Computed values

PBE0 gives Mo1 S2 (R3m) (in the unit cell of MoSe2) a calculated E_gap of 1.45 eV.